First-principles data

[GLLB-SC] Zr₂SiGe₃N₈ in Cm, monoclinic (remark: doubtful): hole conductivity effective mass (directional harmonic mean) = 0.616 m_0
[EAM (force field)] Co₆PtNi in P6̄m2, hexagonal: polycrystalline shear modulus in the Voigt-Reuss-Hill approximation = 65.75 GPa, E_VRH = 177.5 GPa, elastic stiffness constant C11 = 268.9 GPa, elastic stiffness constant C12 = 165.1 GPa, elastic stiffness constant C13 = 136.7 GPa, elastic stiffness constant C33 = 360.9 GPa
[PBEsol0] β-YDS in C2/m, monoclinic, +2.25% shear strain between [010] and [100] (remark: doubtful: it includes the strain energy of another functional's geometry): E_strain = 1.131 meV atom⁻¹
[DFT (PBE)] BiIn2GaO6 in R3: B_0 = 146 GPa
[DFT (PBEsol)] YInN₂ in R3̄m, rhombohedral (remark: without LO-TO splitting): highest Γ-point phonon frequency = 544 cm⁻¹
[DFT (r2SCAN)] BaPb₃ in R3̄m, rhombohedral, -2.25% biaxial strain in the (0001) plane: DOS near E_F (about ±0.4 eV) = 0.458 states/eV per atom, mean in-plane stress σ_∥ (positive = tensile) = -1.599 GPa
[DFT (PBEsol)] InAlN₂ in I4̄2d, tetragonal, +1.2% biaxial strain in the (001) plane (remark: doubtful): average electronic part of the relative permittivity = 6.243, directionally averaged long-wavelength refractive index = 2.499
[DFT (PBEsol)] MgLa in Pm3̄m, cubic, on the lattice of MgY: DOS near E_F (about ±0.2 eV) = 0.866 states/eV per atom, mean carrier speed at the Fermi energy = 4.453 10⁵ m/s
[DFT (PBE)] rock-salt YAs in Fm-3m: mass per unit volume = 5.500 g cm⁻³, mean nearest-neighbour distance = 2.913 Å, a-axis length = 5.827 Å, average As-site bond length (6 nearest neighbors) = 2.913 Å; vs experiment: density = 5.59 g/cm³ (cubic), a = 5.796 Å (NaCl structure)
[DFT (LDA)] SrScSn₂Si₂ in Amm2, orthorhombic, -1.5% biaxial strain in the (001) plane, other dimensions held: DOS near E_F (about ±0.2 eV) = 0.435 states/eV per atom, mean in-plane stress σ_∥ (positive = tensile) = -2.388 GPa
[DFT (PBE)] PdNi in P6̄m2, hexagonal, +1.5% biaxial strain in the (10-10) plane: net magnetic moment μ = 0.56 μB/atom
[LAK] ZrPtS₄ in P2/m, monoclinic, -4.5% biaxial strain in the (100) plane: hole conductivity effective mass (directional harmonic mean) = 0.569 m_0
[DFT (LDA)] TaZrGe₂O₈ in Pmm2, orthorhombic (remark: doubtful: it includes the strain energy of another functional's geometry): E_form = -2.51 eV per atom
[DFT (PBE)] WN in P63mc, -3.6% biaxial strain in the (0001) plane: minimum optical phonon frequency ω_min at the Γ point (imaginary modes negative) = 69.40 cm⁻¹
[MACE-MPA-0 (machine-learned potential)] GST-124 in I4̄m2, tetragonal: V/N = 32.1 A^3/atom
[r2SCAN+D3(BJ)] Lu₄AlNbO₁₀ in Cc, monoclinic, +4.5% biaxial strain in the (001) plane (remark: doubtful): hole conductivity effective mass (directional harmonic mean) = 8.971 m_0
[mBJ] ScInSi₂O₇ in C2/c, monoclinic: hole conductivity effective mass (directional harmonic mean) = 3.443 m_0
[DFT (PBEsol)] SnSi₂Ge₃ in P3m1, trigonal: V/N = 23.5 A^3/atom
[r2SCAN+rVV10] Mo3WS5Se3 in P3m1, -0.8% biaxial strain in the (0001) plane: calculated E_g (direct) = 1.601 eV
[CHGNet 0.3.0 (machine-learned potential)] MgSi₂ in R3̄m, rhombohedral, +0.8% uniaxial strain along [0001]: E_strain = 0.271 meV atom⁻¹, uniaxial stress (+ tensile, − compressive) = 0.458 GPa
[optB88-vdW] Ge3C in P63mc: calculated band gap E_g = 0.00 eV
[PBE+D3(BJ)] Mo₂ReS₅Se in P3m1, trigonal: net magnetic moment μ = 0.06 μB/atom
[rSCAN] HfSeTe, 2D form: calculated E_g (direct) = 0.972 eV
[GW (G₀W₀@PBE)] Ga₃AlP₂As₂ in Pmm2, orthorhombic, +2% uniaxial strain along [001]: calculated band gap E_g = 1.74 eV